Simulation summary

- Sr2CN2BrI (space group Cm, #8): GGA-PBEsol lowest optical phonon at the zone centre (negative if imaginary) 59.14 cm⁻¹, mean electronic relative permittivity 3.580, long-wavelength refractive index (mean over directions) 1.892
- VMo3 (space group Fm-3m), on the lattice of NbMo3: r2SCAN+rVV10 density of states within about 0.2 eV of the Fermi level 0.534 states/eV per atom, mean Fermi velocity 6.398 10⁵ m/s
- ordered Sr0.5Ca0.5FBr (space group P-1, #2): r²SCAN density 3.474 g/cm³, mean distance to the nearest neighbour 2.496 Å, lattice constant a 7.089 Å, lattice constant b 7.272 Å, lattice constant c 7.298 Å, mean distance from the F site to its 3 nearest neighbours 2.316 Å
- YFe2GeSi (space group I4mm), +1.5% biaxial strain in the (001) plane, other dimensions held: mBEEF (remark: doubtful: it relaxed to a cell whose proportions differ from the given one's by over 8%) magnetic moment 1.01 μB per atom
- RbSc2Cl7 (space group Cmmm): r²SCAN (remark: without LO-TO splitting) highest zone-center phonon 302 cm⁻¹
- Sn4HgPbS2Te4 (space group Cm, #8): GGA-PBEsol mean distance from the Hg site to its first shell of neighbours 2.545 Å
- MgCrH6 (space group R-3): GGA-PBEsol (remark: without LO-TO splitting) highest zone-center phonon 1455 cm⁻¹
- Na2YAgI6 (space group R3, #146): GGA-PBEsol mean electronic relative permittivity 4.095, long-wavelength refractive index (mean over directions) 2.023, birefringence (extraordinary less ordinary index) -0.134
- Mo4Ag (space group I4/m, #87): PET-OMat-S (machine-learned potential) shear modulus (Hill average) 65.04 GPa, Young's modulus (Hill average) 176.0 GPa, elastic constant C11 275.5 GPa, elastic constant C12 141.0 GPa, elastic constant C13 163.0 GPa, elastic constant C33 326.4 GPa
- SrTiSb (space group I4/mmm, #139): HSE density of states within about 0.2 eV of the Fermi level 0.613 states/eV per atom
- PtSnSeS2 (space group C2/m, #12): r2SCAN+rVV10 lattice constant a 15.09 Å, lattice constant b 3.640 Å, lattice constant c 9.592 Å, density 6.173 g/cm³, mean distance to the nearest neighbour 2.388 Å, β of the conventional cell 111.1 °
- PdCu2In (space group P4/mmm): r²SCAN elastic Debye temperature 290.4 K
- Cu3AsS4 (space group P-43m), +2.4% biaxial strain in the (001) plane: GGA-PBEsol lowest optical phonon at the zone centre (negative if imaginary) 80.62 cm⁻¹
- MnCo2Sn (space group Fm-3m, #225), -3% biaxial strain in the (001) plane: r²SCAN lowest optical phonon at the zone centre (negative if imaginary) 197.7 cm⁻¹
- Zr2VMo (space group Fm-3m, #225): r²SCAN (remark: not the ground state; without LO-TO splitting) highest zone-center phonon 220 cm⁻¹
- ZrSc3Fe2Pd2 (space group I4mm): vdW-DF-cx (remark: doubtful: it includes the strain energy of another functional's geometry) energy of mixing from Zr2FePd and Sc2FePd in the P4/mmm structure -18.52 meV/atom